Calculated properties

When Pd in Fm-3m, #225 (under uniaxial tension along [110], all other stress components relaxed) is calculated with RPBE (remark: the same calculation in r2SCAN missed its lab check), the tensile σ_ideal (first true-stress peak) is 3.50 GPa.
When an isolated system of one neutral lithium atom and one neutral ruthenium atom (head-on impact, CM-frame energies, lowest electronic state obtained) is calculated with scalar-relativistic Hartree-Fock (remark: not checked against measurements), the closest-approach distance at 1000 eV is 0.3205 Å and the closest-approach distance at 3000 eV is 0.1862 Å.
When the (20-25)-twin boundary in WC-prototype MoP is calculated with GGA-PBEsol (remark: not checked against measurements; a lower structure may exist; may depend on the cell's size), the separation energy is 3.82 J m⁻².
When the etch step (*N)2(*NH)SiCl + HF(g) → (*N)2(*NH)SiF + HCl(g) (HF replacing Cl) on Cl/NH-terminated β-Si3N4(0001) (6.0 Cl/nm², 6.0 NH/nm²) (in-plane cell area of 1.50 nm²) is calculated with r2SCAN+rVV10 (remark: one edge is a state of the slab's back), the E_LUMO − E_vac of the slab (after the step, any gaseous product desorbed) is -1.82 eV.
We ran BEEF-vdW on rescaled rev-vdW-DF2 geometries on W in place of one Si atom in the top plane of the Si-terminated IrSi(011) surface (axes b < a < c) (remark: the same calculation in rev-vdW-DF2 missed its lab check on pure metals; reference state: a whole plane shifted sideways, so it may depend on the slab's size) and found that its segregation energy E_seg with respect to the same type of site at a depth of 4.5 Å (negative if this site is favoured) is 0.69 eV.
When aluminum at the Σ7 (21-30)[0001] symmetric tilt grain boundary in hcp ruthenium (solute coverage of one atom per 0.61 nm²) is calculated with r²SCAN (remark: only its sign was checked against measurements; the host has moments that may be an artifact), the free-surface minus interface segregation energy per solute atom (Rice-Wang, negative = embrittling), with the solute at its as-cleaved surface site is -0.37 eV and the ΔW_sep per unit area, no solute redistribution after cleavage is -0.10 J m⁻².
When the reaction HfCl4 → HfCl3* + Cl* at a full inhibitor layer of butanethiol (bound by BuSH + OH* → C4H9S* + H2O; 3.3 per nm²) on amorphous HfO2 with 6.7 OH/nm² (supercell area of 1.19 nm²) is calculated with r2SCAN+rVV10 (remark: not checked against measurements; one patch of a glass that a learned potential made), the adsorbed-product state energy with respect to the isolated reactants is -0.90 eV.
We ran HSE on an oxygen–zirconium divacancy (Va(O)–Va(Zr)) in ordered Hf0.5Zr0.5O2 in Pc, #7 (polar orthorhombic phase, Hf and Zr in alternate (001) planes, charge -3, spin 1/2, on the O site with 1 Hf and 2 Zr at a mean 2.11 Å, about C1 symmetry, nucleus: Zr with 6 O at 2.00 to 2.28 Å, with the most spin) (remark: the isotropic part is numerically unsure by about 3 MHz; the isotropic part lacks core polarization) and found that its isotropic ⁹¹Zr HFCC is -80.8 MHz.
We ran harmonic transition-state theory on RPBE//rev-vdW-DF2 on the reaction Ni(CH2CHCH2)(Cp)* → Ni(CH2CHCH)(Cp)* + H* on Al/Ni-terminated NiAl(110) and found that its log10 kb (s⁻¹ per site, unit coverages) at 300 °C is 1.3 and its log10 γ at 300 °C, γ = reaction probability per gas-surface collision is -17.3.
We ran transition-state theory on PBE0-D3(BJ) on r2SCAN+rVV10 geometries on one H2 molecule in amorphous-phase Ga2O3 (remark: not checked against measurements; a learned potential made the glass; for the intact gas, which may also react with the glass; uncertain by an order of magnitude or more; a real film may be far more permeable) and found that its dilute-gas permeability at 25 °C (log10 of the value in mol/(m s Pa), median of 5 cells) is -43.9, its dilute-gas permeability at 200 °C (log10 of the value in mol/(m s Pa), median of 5 cells) is -32.7 and its dilute-gas permeability at 400 °C (log10 of the value in mol/(m s Pa), median of 5 cells) is -27.0.
We ran PBE0-D3(BJ) on the gas-phase reaction GeMe3(OH) → GeMe3 + OH (remark: not checked against measurements) and found that its bond dissociation enthalpy, ΔH_298 is 430.4 kJ mol⁻¹ and its reaction entropy at a temperature of 298 K and a pressure of 1 bar is 146 J/(mol K).
We ran optB88-vdW//rev-vdW-DF2 on the CCHCC/Rh(211) adsorption system (remark: the same calculation in rev-vdW-DF2 missed its lab check) and found that its E_f (vs. CH4(g), H2(g)) is 5.12 eV.